Calculated properties

formula; space group; case; theory; remark; result
α-quartz SiO2; -; nearest-neighbor Cu_{i}–Ge_{Si} pair, charge +2, spin 1/2, about C1 symmetry, nucleus: O with 2 Si at 1.68 to 1.69 Å and 1 Cu at 1.90 Å, 1.9 Å from the atom with the most spin; HSE06; -; "oxygen-17 hyperfine interaction tensor eigenvalue closest to zero -19.5 MHz; ¹⁷O HFC principal value Aii (second largest in magnitude) -19.5 MHz; ¹⁷O HFC principal value Aii (greatest in magnitude) -49.6 MHz; core-polarisation term of the isotropic ¹⁷O HFCC 6.96 MHz"
monoclinic Ga2O3; -; nearest-neighbor Ge_{Ga}–Fe_{Ga} pair, charge +1, spin 5/2, on the Ga site with 4 O at a mean 1.84 Å and the Ga site with 6 O at a mean 2.00 Å, about C1 symmetry, nucleus: O with 2 Ga at 1.84 to 1.93 Å and 1 Fe at 1.95 Å, 1.95 Å from the atom with the most spin; PBEsol on HSE06 geometries; -; "isotropic hyperfine parameter a for ¹⁷O -13.0 MHz; electron–nuclear dipolar coupling constant T for ¹⁷O (A∥ = A_iso + 2T) -1.97 MHz; ¹⁷O quadrupole coupling constant 4.24 MHz; net spin within the atom's Voronoi cell 0.177 electrons"
thermal ALD of Mo on Mo(111) from MoO2Br2, then HCOOH; -; doses: 10 Pa for 2 s then 100 Pa for 10 s, with 5 s purges; a mean-field microkinetic model on RPBE//rev-vdW-DF2 (worse than guessing on published processes); "this model missed its lab check; a real surface may go on oxidising; etching; that may be false, as this functional puts deposition too far uphill; etching may be this functional's error"; net growth per cycle of molybdenum at a deposition temperature of 400 °C -0.31 atoms/nm²
6-layer stack of BN in Ab Bc Ca Ab Bc Ab stacking; -; atomic planes listed from the bottom, A/B/C for anions and a/b/c for cations; rev-vdW-DF2; not checked against measurements; "VBM relative to the vacuum level above -5.613 eV; conduction band minimum relative to the top vacuum level -1.779 eV"
gas-phase abstraction by NH2 from Al(CH3CH(CH3)O)(CH3)2, giving Al(CH3CH(CH2)O)(CH3)2 + NH3; -; -; ωB97M-V//ωB97X-D3(BJ); "this method missed its lab check on activation energies; the saddle lies below the separated products"; H(TS) − H(separated reactants) at 298 K on the doublet (S = 1/2) surface -52.2 kJ mol⁻¹
CuInP2S6-type CuSbP2S6 monolayer; -; relaxed from a polar start, dipole up; r2SCAN+rVV10; "this method missed its lab check; another form is lower than the polar one"; signed offset of the mobile cation above the layer's midplane 1.357 Å
clean Si(001)-2×1; -; band of the bend of SiH bonded to three Si (2 modes per cell) at the reacting site after the step GeH3CH3(g) → GeH2CH3* + H* (at the two atoms of one dimer (bare Si and bare Si)), 2.4 nm² cell; PBEsol; the product may have lower forms; intensity-weighted average harmonic wavenumber 581 1/cm
interstitial F atom beneath the ZrSi2(021) surface with Si termination; -; cell axes with c < a < b, F density 1.6 nm⁻², best site from 0 to 2.58 Å into the slab; rev-vdW-DF2; -; "height of F relative to the top atomic plane of the clean surface -2.39 Å; shortest F–Si distance 1.83 Å; shortest F–Zr distance 2.24 Å; Bader charge on F -0.93 e"
Sr/Nb co-doped orthorhombic Pbcn Hf0.5Zr0.5O2 with 6.25% Sr and 12.5% Nb on the cation sites; -; cell and ions relaxed to zero stress, single Hf13Zr13Nb4Sr2O64 SQS cell; r²SCAN; not checked against measurements; theoretical band gap (counting any defect levels) 3.6 eV
Hf solute at the (10-12)[1-210] symmetrical tilt grain boundary in hcp Ru; -; one segregated atom for every 0.69 nm² of boundary; RPBE; only its sign in r2SCAN was checked against measurements; Rice-Wang change in cleavage work per impurity atom (negative when embrittling), impurity at its minimum-energy site on either cleaved surface -0.18 eV
oxygen vacancy near the Si4O5N2/Si(001) interface; -; at a depth of 0.6 Å in amorphous Si4O5N2 from interface 1; HISS; "one site in one model; shallow levels aren't counted"; charge state stable for all Fermi levels in the Si band gap 0.00 e
β-PbF2 (111) surface; -; reaction Pb(NMe2)* + F* + Ga(NMe2)3(g) → Pb(NMe2)2* + GaF(NMe2)2(g) at a top Pb atom (originally bonded to 7 F), surface unit cell of 1.35 nm²; r2SCAN+rVV10; "not checked against measurements; may include a rearrangement of the surface"; ΔE_uptake of the ligand 0.50 eV
AlN; -; nearest-neighbor Mg_{Al}–B_{Al} pair, charge +1, Cs symmetry, local vibrational mode: the 2nd highest of 2; r²SCAN; may lie within the host's longitudinal optical band; "vibrational frequency in the harmonic approximation 937 1/cm; mode wavenumber in the harmonic approximation (defect B as B-10 rather than B-11) 962 1/cm"
amorphous In-Ga oxide (In:Ga = 1:5); -; "O atom (of a hydroxyl; neighbours Ga at 1.97 Å (which has 5 O), Ga at 2.10 Å (5 O), Ga at 2.23 Å (5 O); H at 0.964 Å; 0.96 Å from the defect) at interstitial H (charge -1; as a hydroxyl; nearest metals Ga at 2.6 Å, Ga at 2.6 Å, Ga at 2.7 Å, Ga at 2.8 Å and Ga at 3.0 Å)"; LAK on r2SCAN geometries; "such values missed their lab check; a learned potential made the glass; metals trap two of the electrons, and in HSE06 such forms are almost never as stable as charge +1; includes a lasting rearrangement of the glass"; "nuclear quadrupole coupling constant C_Q of ¹⁷O -7.28 MHz; quadrupole asymmetry parameter η 0.48"
vacant Si site on the Si-terminated (001) facet of WSi2 in the C11b structure; -; most stable bulk-truncated termination; RPBE; "not checked against measurements; this ideal face wouldn't be stable in equilibrium; may not be converged with the cell's size"; E_f^eff at 300 °C (relative to stoichiometric bulk) 0.10 eV
quartz-type GeO2; -; nearest-neighbor Va_{O}–Hf_{Ge} pair, charge +2, atom: O with 3 Ge at 1.87 to 1.93 Å, 1.9 Å from the defect; r²SCAN; -; "O Bader charge q (ground state) -1.28 e; defect-induced change in the Bader charge on oxygen -0.02 e"
reaction Mo((CH3)3CNH)((CH3)3CN)N* → Mo((CH3)3CN)2N* + H* on Mo/N-terminated β-Mo2N(001); -; -; RPBE//rev-vdW-DF2; "this method puts whole depositions too far uphill; the program warned about an electronic state"; ΔE_rxn (species adsorbed separately) 0.28 eV
TaB2; P6/mmm; vacancy-mediated vanadium diffusion, occupying the Ta lattice site, associated with a missing Ta atom; RPBE on r2SCAN geometries; "not checked against measurements; activation energies built on it missed their lab check"; "in-plane migration barrier, (001) plane 5.42 eV; upper bound on the barrier to 3D long-range migration, Em 7.79 eV; energy of the highest solute–vacancy exchange transition state above the lowest-energy solute–vacancy pair 3.95 eV"
amorphous indium zinc oxide with an atomic In:Zn ratio of 1:1; -; "O atom (bonded to 1 In and 2 Zn; 3.42 Å from the defect) at interstitial H (charge +1; as a hydroxyl; nearest metals In at 2.6 Å, In at 2.6 Å, In at 2.8 Å, Zn at 2.9 Å and Zn at 3.1 Å)"; r²SCAN; "not checked against measurements; a learned potential made the glass; without the cell's charged background, about 0.2 eV higher per unit of positive charge; with the core hole its sign may differ"; "O 1s binding energy shift in the initial-state approximation, relative to the O mean in the pristine film -0.04 eV; initial-state O 1s core-level binding energy shift relative to the same atom in the defect-free structure 0.00 eV"
cubic diamond (C); -; nearest-neighbor O_{C}–Ge_{C} pair, charge -1, spin 1/2, about C1 symmetry, nucleus: Ge with 1 O at 1.71 Å and 4 C at 1.81 to 2.24 Å, part of the defect, 2.57 Å from the atom with the most spin; HSE06; the isotropic part lacks core polarization; "⁷³Ge hyperfine principal value A1 (ordered by increasing magnitude) 5.30 MHz; ⁷³Ge hyperfine principal value A2 (ordered by magnitude) 6.07 MHz; ⁷³Ge principal hyperfine coupling constant (largest in magnitude) 6.91 MHz"
3-atom indium cluster adsorbed on the hydrogen-passivated 4H-SiC(0001) surface (one H per outermost Si); -; most stable configuration found, no reaction with the surface; r2SCAN+rVV10; this method missed its lab check; "cluster binding energy per atom vs. separated adatoms on the surface (positive = bound) 0.83 eV; E_(N−1) + E1 − EN (adsorbed clusters and isolated adatom) 1.26 eV; average binding energy per atom of the supported cluster, free-atom reference (positive = bound) 1.18 eV"
a-Ta2O5 with OH coverage of 4.7 nm⁻²; -; "Cl atom (bonded to Hf; accepting an H bond from O; one of 3 alike) of intact adsorbed HfCl4, adsorbed at a surface density of 0.79 × 10¹⁴ per cm²"; PBEsol ΔSCF on r2SCAN+rVV10 geometries; "not checked against measurements; one small patch, and a learned potential made the glass; the surface is metastable, as it has a lower form"; Cl 2p3/2 XPS chemical shift referenced to the Cl atom bonded to Hf in the free HfCl4 molecule -3.05 eV
reaction Co(tmeda)Cl2* → Co(CH3N(CH3)CH2CHN(CH3)CH3)Cl2* + H* on Co(0001); -; tmeda: tetramethylethylenediamine; harmonic transition-state theory on optB88-vdW//rev-vdW-DF2; "the same calculation in rev-vdW-DF2 missed its lab check on barriers; a bond is so stretched that an adsorbate may be little more than its pieces; the barrier may be far too high, as the path may not begin at the reactant's lowest pose; it probably has a faster way to split; further bonds break past the saddle"; "log10 of the rate constant of the forward reaction in s⁻¹ at 200 °C -15.4; log10 of the rate constant of the forward reaction in s⁻¹ at 300 °C -10.6; log10 of the rate constant of the forward reaction in s⁻¹ at 400 °C -7.3"
ZrN(100), initially unterminated, after 2.4 N/nm² were exchanged for 2 O each; -; surface unit cell of 0.84 nm²; r2SCAN+rVV10; a rebuilt layer, which a real surface needn't reach; "initial mean Bader charge of surface Zr later bonded to 1 added O 1.95 e; mean Bader charge of surface Zr bonded to 1 added O, after modification 2.01 e; mean Zr–N back-bond length before modification, for back bonds that stay intact, surface Zr bonded to 1 of the added O 2.277 Å; mean Zr–N back-bond length after modification, intact back bonds of surface Zr bonded to 1 added O 2.261 Å"
β-Si3N4(0001) with 6.0 NH2/nm² and 6.0 NH/nm²; -; "band of the N-H stretch of weakly hydrogen-bonded NH2 bonded to Hf and Si (the higher in wavenumber of 2 such; one mode per cell) at the reacting site after the step N-H* + HfBr4 → N-HfBr3* + HBr, 1.5 nm² supercell"; r2SCAN+rVV10; "such values missed their lab check in r2SCAN+rVV10; the product may have lower forms; rough for a hydrogen-bonded group"; ν_anh (Morse estimate) 3357 1/cm
F–P bond scission of PF* to F* + P* over the Si termination of Mo5Si3(110); -; -; RPBE//rev-vdW-DF2; not checked against measurements; ΔE_rxn (species adsorbed separately) -1.09 eV
GaN; -; nearest-neighbor Li_{Ga}–Ge_{Ga} pair, ground-state configuration in each charge state; HSE06; "its two charges lie on unlike sites or axes; not checked against measurements"; "(+1/0) level relative to the valence band maximum 0.26 eV; pressure coefficient of the (+1/0) transition level relative to the valence band maximum -10 meV/GPa; shift per unit pressure of the (+1/0) trap depth measured from the conduction band edge, EC − ET 48 meV/GPa"
o-HfO2; Pca21; nearest-neighbor Ta_{Hf}–C_{O} pair, charge 0, spin 1/2, on the O site with 3 Hf at a mean 2.10 Å, about C1 symmetry, nucleus: O with 3 Hf at 2.14 to 2.24 Å and 1 Ta at 2.21 Å, 2.74 Å from the atom with the most spin; r2SCAN on HSE06 geometries; "this charge is never the stable one; the electron may be partly the host's own"; "¹⁷O quadrupole coupling constant -2.18 MHz; net spin within the atom's Voronoi cell 0.043 electrons"
amorphous indium gallium oxide with an atomic In:Ga ratio of 1:2; -; "H atom (of a hydroxyl; nearest O at 0.973 and 2.42 Å; its O has Ga at 2.01 Å (which has 5 O), In at 2.20 Å (6 O)) at interstitial H (charge -1; as a hydroxyl; nearest metals Ga at 2.4 Å, Ga at 2.6 Å, In at 2.7 Å, Ga at 2.9 Å and In at 2.9 Å)"; HSE06 on r2SCAN geometries; "such values missed their lab check, which had only other elements; a learned potential made the glass; metals trap two of the electrons, and in HSE06 such forms are almost never as stable as charge +1; includes a lasting rearrangement of the glass"; "C_Q (e²qQ/h) of ²H 0.279 MHz; quadrupole asymmetry parameter η 0.02"
the gas-phase dissociative ionization e⁻ + MnEt(CO)5 → Mn(CO)5 + C2H5⁺ + 2 e⁻; -; -; ωB97M-V//ωB97X-D3(BJ); not checked against measurements; thermochemical threshold Eth(0 K) 9.82 eV
reaction Mo((CH3)3CN)2(N(CH3)2)2* → Mo((CH3)3CN)2(CH3NCH2)(N(CH3)2)* + H* on Si-terminated tetragonal MoSi2(112) precovered with 4.8 CH3 per nm²; -; 1.65 nm² surface supercell; rev-vdW-DF2; "this method missed its lab check on clean surfaces' barriers; the barrier may be too high, as the path starts above the reactants' lowest state; the surface itself rearranges; the layer rearranges into a higher form than its reference, and a lower one may exist"; "activation energy from the adsorbed reactant 1.86 eV; Ea,app (from the gas-phase reactant) 1.28 eV"
surface reaction SiH2I2* → SiHI2* + H* on the (110) face of CsCl-type RuSi with mixed Ru–Si termination and 3.1 preadsorbed PF3 per nm²; -; 0.97 nm² surface supercell; harmonic transition-state theory on r2SCAN+rVV10//rev-vdW-DF2; "the same calculation in rev-vdW-DF2 missed its lab check on clean surfaces' barriers; it may split as it lands"; "log10 of the rate constant of the forward reaction in s⁻¹ at 200 °C 12.3; log10 of the rate constant of the forward reaction in s⁻¹ at 300 °C 12.4; log10 of the rate constant of the forward reaction in s⁻¹ at 400 °C 12.5"